{"compound": "the aqueous oxidation of the Si-Si bond of Si(OH)3-SiH2PH2 (a cluster model of phosphorus-doped silicon) by peracetic acid", "system": "3 further explicit waters, etchant at 1 mol/L, multistep oxidation", "method": "ωB97M-V/SMD//B3LYP-D4", "remark": "this method missed its lab check; in ωB97M-V/SMD it lies below a neighboring minimum, so is no barrier from that side", "ΔG‡(TS2, H transfer) measured from the separated reactants at 25 °C [kJ mol⁻¹]": 56.1}
{"compound": "aqueous cleavage of the Si-O bond of Si(OH)3-OSO2OH (a cluster model of SiO2 in sulfuric acid) by OH⁻ with N(CH3)4⁺", "system": "3 further explicit waters, etchant at 1 mol/L, its parts already together, associative path", "method": "r²SCAN-D4/SMD//B3LYP-D4", "remark": "this method missed its lab check; no saddle was found, so a constrained structure stands in for it", "Gibbs free energy ΔG at 25 °C of the second transition state, in which the Si–O bond breaks and H is transferred, referenced to infinitely separated reactants [kJ mol⁻¹]": -101.1}
{"compound": "aqueous cleavage of the Si-Si bond of SiH3-SiH3 (a cluster model of silicon) by F⁻", "system": "2 further explicit waters, etchant at 1 mol/L, associative path", "method": "PBE0-D3(BJ)/SMD//B3LYP-D4", "remark": "this method missed its lab check; no saddle was found, so a constrained structure stands in for it; in ωB97M-V/SMD it lies below a neighboring minimum, so is no barrier from that side", "free energy of the Si–Si cleavage transition state TS2 at 25 °C relative to the reactants at infinite separation [kJ mol⁻¹]": 74.8}
{"compound": "OH⁻-mediated Si–Ge bond scission in the SiGe model cluster Si(GeH3)(OH)2-GeH3 in water", "system": "no further explicit waters, etchant at 1 mol/L, associative path", "method": "ωB97M-V/SMD//B3LYP-D4", "remark": "this method missed its lab check; in ωB97M-V/SMD it lies below a neighboring minimum, so is no barrier from that side; with so few waters the separated reactants lie too high, so the etchant seems too reactive", "G(TS2) − G(separated reactants) for the Si–Ge bond-breaking step at 25 °C [kJ mol⁻¹]": -55.7}
{"compound": "the aqueous cleavage of the Hf-O bond of Hf(OH)F2-OHf(OH)3 (a cluster model of HfO2) by H2O2 (keeping its O-O bond)", "system": "3 further explicit waters, etchant at 1 mol/L, a path on which the metal first binds the new group", "method": "ωB97M-V/SMD//B3LYP-D4", "remark": "this method missed its lab check; in ωB97M-V/SMD it lies below a neighboring minimum, so is no barrier from that side; includes the metal's uptake of water; the metal may hold too few waters; forms with a further bridge, which can be much lower, were left out", "ΔG‡(TS2, H transfer) measured from the separated reactants at 25 °C [kJ mol⁻¹]": -115.4}
{"compound": "aqueous Si-N acid hydrolysis of Si(NH2)3-NH2 (SiN cluster model) with H3O⁺", "system": "6 further explicit waters, etchant at 1 mol/L, associative path", "method": "r²SCAN-D4/SMD//B3LYP-D4", "remark": "this method missed its lab check; in ωB97M-V/SMD it lies below a neighboring minimum, so is no barrier from that side", "ΔG‡(TS2, H transfer) measured from the separated reactants at 25 °C [kJ mol⁻¹]": -34.5, "free energy of the third transition state (2 hydrogen transfers) relative to the isolated reactants at 25 °C [kJ mol⁻¹]": -37.4}
{"compound": "Ti–N bond breaking by HF(aq) aided by H3O⁺(aq) at an oxidized titanium nitride surface (cluster model: TiF3-NHTi(OH)3)", "system": "3 further explicit waters, etchant at 1 mol/L, its parts already together, a path on which the metal first binds the new group", "method": "LC-ωPBE-D3(BJ)/SMD//B3LYP-D4", "remark": "this method missed its lab check; in ωB97M-V/SMD it lies below a neighboring minimum, so is no barrier from that side; includes the metal's uptake of water; the metal may hold too few waters; forms with a further bridge, which can be much lower, were left out", "ΔG‡(TS2, H transfer) measured from the separated reactants at 25 °C [kJ mol⁻¹]": -83.0}
{"compound": "aqueous Si-N acid hydrolysis of Si(NH2)2(OH)-NH2 (SiN cluster model) with H3O⁺", "system": "3 further explicit waters, etchant at 1 mol/L, associative path", "method": "ωB97M-V/C-PCM//B3LYP-D4", "remark": "this method missed its lab check; in ωB97M-V/SMD it lies below a neighboring minimum, so is no barrier from that side", "ΔG‡(TS2, H transfer) measured from the separated reactants at 25 °C [kJ mol⁻¹]": -11.6, "free energy of the third transition state (2 hydrogen transfers) relative to the isolated reactants at 25 °C [kJ mol⁻¹]": -8.7}
{"compound": "aqueous cleavage of the Si-O bond of Si(OH)3-OB(OH)3⁻ (a cluster model of borosilicate glass) by F⁻ with NH4⁺", "system": "3 further explicit waters, etchant at 1 mol/L, its parts already together, associative path", "method": "ωB97M-V/C-PCM//B3LYP-D4", "remark": "this method missed its lab check; in ωB97M-V/SMD it lies below a neighboring minimum, so is no barrier from that side", "ΔG‡(TS2, H transfer) measured from the separated reactants at 25 °C [kJ mol⁻¹]": 22.5}
{"compound": "acid hydrolysis with H3O⁺ of the Si–H bond of Si(SiH3)F2–H, a Si cluster model, in water", "system": "3 further explicit waters, etchant at 1 mol/L, associative path", "method": "PBE0-D3(BJ)/SMD//B3LYP-D4", "remark": "this method missed its lab check; in ωB97M-V/SMD it lies below a neighboring minimum, so is no barrier from that side; probably too high, as the hydronium must stay beside the bond", "ΔG‡(TS2, H transfer) measured from the separated reactants at 25 °C [kJ mol⁻¹]": 62.5}